Computed values

compound  space group  system  method  remark  result
α-quartz silicon(IV) oxide  P3<sub>2</sub>21  complex of O-site C and O-site F, net spin 0 μB at charge +3 and 1 μB at charge +2  HSE06  one charge is never the lowest (negative U); the pair isn't bound at some charges; an unsure charge correction  configuration-coordinate difference ΔQ between the q = +3 and q = +2 equilibrium geometries 1.96 amu^½ Å; maximum atomic displacement between charge states +3 and +2 0.17 Å
reaction Ni(iPr-amd)2* → Ni(CH3CH(CH2)NC(CH3)NCH(CH3)CH3)(iPr-amd)* + H* on Al/Ni-terminated NiAl(110) precovered with 8.5 H per nm²  -  1.64 nm² cell, iPr-amd: N,N'-diisopropylacetamidinate  harmonic transition-state theory on r2SCAN+rVV10//rev-vdW-DF2  the same calculation in rev-vdW-DF2 missed its lab check on clean surfaces' barriers; the barrier may be too low, as DFT didn't follow the whole path; may be too fast, as any rise to the separated fragments isn't counted  lg(k<sub>fwd</sub>/s⁻¹) at 400 °C 5.4
hexagonal titanium  P6<sub>3</sub>/mmc  open [1-100] step on the (0001) surface, unreconstructed, one layer high, from the vicinal (1 1 -2 11) surface with terraces 8.0 Å wide, mean of two alternating steps, mean over the Ti atoms with 11 neighbours within 3.41 Å  PBEsol  -  atomic shift from the bulk-truncated position perpendicular to the vicinal plane (positive toward the vacuum) -0.04 Å; average change from bulk in the lengths of bonds to neighboring atoms -1.4 %; centre of gravity of the occupied d states referenced to the Fermi energy -1.25 eV
amorphous In-Ga oxide (In:Ga = 1:5)  -  O atom (bonded to 3 Ga; 2.87 Å from the defect) at interstitial H (charge -1; as H on metal; nearest metals Ga at 1.6 Å, In at 2.3 Å, Ga at 3.0 Å, In at 3.1 Å and Ga at 3.2 Å)  r2SCAN  not checked against measurements; a learned potential made the glass; usually not the lowest form at this charge; without the cell's charged background, about 0.2 eV higher per unit of positive charge; with the core hole its sign may differ  O 1s binding energy shift without final-state effects, relative to the O average in the defect-free film -0.26 eV; initial-state contribution to the O 1s binding energy shift, referenced to the same atom with no defect present 0.01 eV
reactant complex of the gas-phase abstraction Ti(CH3)2Cp2 + Cl → Ti(CH2)(CH3)Cp2 + HCl  -  doublet  r2SCAN-D4//ωB97X-D3(BJ)  not checked against measurements  H<sub>rel</sub> (298 K, separated reactants as zero) -88.7 kJ/mol
tetragonal hafnium(IV) silicate  I4<sub>1</sub>/amd  complex of Hf-site Ti and the Si vacancy, charge -1, spin 1/2, about C2v symmetry, nucleus: Hf with 8 O at 2.10 to 2.26 Å, 4.78 Å from the atom with the most spin, mean of 2 alike  HSE06  the isotropic part lacks core polarization  ¹⁷⁷Hf Fermi contact hyperfine interaction -0.71 MHz; axial part (A∥ − A<sub>iso</sub>)/2 of the ¹⁷⁷Hf hyperfine tensor -0.03 MHz
bimolecular oxidative-addition reaction between IrH(PF<sub>3</sub>)<sub>3</sub>(g) and CH<sub>3</sub>OH(g) producing IrH<sub>2</sub>(CH<sub>3</sub>O)(PF<sub>3</sub>)<sub>3</sub>(g)  -  -  ωB97X-D3(BJ)  a species has a lower, rearranged form; a species is a high-lying triplet, not what would really form  q<sub>Hirshfeld</sub>(Ir) in the product -0.07 e
SiH2I2 adsorbed on 4H-SiC(0001), with one H on each top Si atom  -  coverage 1.02 per nm², intact  rev-vdW-DF2//r2SCAN+rVV10  not checked against measurements  energy of adsorption, negative when adsorption is favorable -0.32 eV
amorphous InGaZnO4  -  In atom (bonded to 5 O; 3.90 Å from the defect) at an O vacancy holding two H (charge 0; as one H on metal and a hydroxyl; the missing O was bonded to 3 In; nearest metals In at 2.0 Å, In at 2.2 Å, In at 2.3 Å, Zn at 3.0 Å and In at 3.2 Å)  r2SCAN  such values missed their lab check, which had only other elements; a learned potential made the glass; includes a lasting rearrangement of the glass; the sign means little, as η is near 1  ¹¹⁵In quadrupolar coupling constant C_Q 272 MHz; electric field gradient asymmetry parameter 0.92
Al<sub>0.25</sub>Ga<sub>0.75</sub>N with Si<sub>3</sub>N<sub>4</sub> films on its polar faces  -  N atom (bonded to 3 Si at 1.66 to 1.85 Å; 1.7 Å from the defect's centre; 3.6 Å into the amorphous Si3N4 from the interface at the N face (000-1) of Al0.25Ga0.75N) at a Si dangling bond (backed by three N) (charge +1; 4.9 Å into the amorphous Si3N4 from the interface at the N face (000-1) of Al0.25Ga0.75N) in a stack  PBEsol ΔSCF on HSE06 geometries  atoms' shifts narrowly missed their lab check; one small model of the interface; includes this model's interface dipole  shift in the nitrogen 1s core-electron binding energy from its mean inside the pristine Al<sub>0.25</sub>Ga<sub>0.75</sub>N 1.09 eV; N 1s initial-state shift with respect to the average binding energy in the interior of the Al<sub>0.25</sub>Ga<sub>0.75</sub>N without the defect 0.55 eV; screening part of ΔBE(N 1s) vs. avg. BE inside defect-free Al<sub>0.25</sub>Ga<sub>0.75</sub>N 0.54 eV
(0001) face of beta-Si<sub>3</sub>N<sub>4</sub> bearing 6.0 fluorine atoms and 6.0 NH groups per square nanometer  -  etch step (*N)SiF3 + CH3F(g) → *N(CH3) + SiF4(g) (CH3F breaking the last Si-N back bond; once the site has reacted with 2 HF), 1.50 nm² cell  r2SCAN+rVV10  -  Si-F distance at the transition state (a bond that the reaction forms) 1.69 Å; N-C distance at the transition state (a bond that the reaction forms) 2.50 Å; scissile F–C bond length in the transition structure 2.11 Å; scissile Si–N bond length in the transition structure 1.86 Å; lower limit of the transition-state imaginary vibrational frequency 407 cm⁻¹
Ru in place of one Ti atom 0.8 Å below the Si/Ti-terminated TiSi(210) surface  -  axes b < c < a  rev-vdW-DF2  this method missed its lab check on pure metals  reaction energy ΔE for host + Ru(s) → Ru-substituted host + Ti(s) 0.77 eV; segregation energy relative to the equivalent site 5.1 Å below the surface (negative if this site is favored) -0.60 eV
hexagonal niobium disilicide  P6<sub>2</sub>22  Si-site Sn  optB86b-vdW on r2SCAN geometries  not checked against measurements  solution energy of Sn relative to bulk Sn and bulk Si 1.45 eV
amorphous phase of Ta<sub>3</sub>N<sub>5</sub>  -  reaction Ta-N + HBr → Ta-Br + H-N of one molecule with one Ta-N bond, at one 2.06 Å bond picked for a low transition state, with the attacked Ta bonded to 6 N, and the leaving N to 3 Ta at angles of 103° and 119° to the bond  r2SCAN+rVV10  this method missed its lab check on reaction energies; a learned potential made the glass; other bonds change too; the search is unsure in glasses with a metal; the molecule falls apart with no barrier; the attacked bond doesn't fully break  overall reaction energy from the free gas molecule and guest-free glass to the product (negative if downhill) -0.11 eV
(0001) surface of α-Al<sub>2</sub>O<sub>3</sub>, hydroxylated with 15.3 bridging OH per nm²  -  reaction O-H* + O-Zr(NEtMe)3* → (O)2Zr(NEtMe)2* + HNEtMe (later ligand exchange; following O-H* + Zr(NEtMe)4 → O-Zr(NEtMe)3* + HNEtMe; the grafted Zr is bonded to one O and two OH of the surface), 1.37 nm² cell  rev-vdW-DF2//r2SCAN+rVV10  r2SCAN+rVV10 missed its lab check on barriers  reaction barrier 0.01 eV; reverse barrier from the adsorbed products 0.31 eV
In on W's site in amorphous Ni55W45  -  mean over sites  RPBE on r2SCAN geometries  the same calculation in r2SCAN missed its lab check; a learned potential made the glass; some hops end in hardly any well; only 1 site gave a value; sites were chosen for an easy hop of the host's atom  E<sub>a</sub>(vacancy hop) − E<sub>a</sub>(W self-hop), from barrier difference minus vacancy binding -1.39 eV